According to DFT-HSE06, an O vacancy near the interface of SiO2 on Si0.75Ge0.25(001) strained to Si (0.3 Å into the Si0.75Ge0.25 from interface 1, at a site bonded to 2 Si) (remark: one site in one model; shallow levels aren't counted) has a stable charge across the gap of Si0.75Ge0.25 of 0.00 e. At the DFT-r2SCAN level, a Si dangling bond (backed by one Ge, one O and one Si) with added NH2 near the interface of HfO2/SiO2 on Si0.75Ge0.25(001) strained to Si (0.6 Å into the Si0.75Ge0.25 from interface 1, the upper (001) face of Si0.75Ge0.25 against SiO2) (remark: one site in one model; shallow levels aren't counted; a lower structure may be missing) shows a stable charge across the gap of Si0.75Ge0.25 of 0.00 e.